Computed values

Mo(110)-(2×1)-O (θ = 1/2, 3-fold hollow sites), surface Mo atom (bonded to O and 10 Mo, and to Cl of the adsorbate; 1.1 Å below the adsorbate-free surface's top heavy atom; one of 2 alike) beside reacted SiMe3Cl (split into C3H9Si (on O) and Cl (on Mo)), surface coverage 0.89 nm⁻² by PBEsol ΔSCF on r²SCAN+rVV10 geometries (remark: its lab check passed, but had no case like this; other products may be lower) => E_B(Mo 3d5/2) (E_F = 0, calibrated to one experimental line) 228.00 eV, ΔE_B(Mo 3d5/2) relative to the substrate line 0.11 eV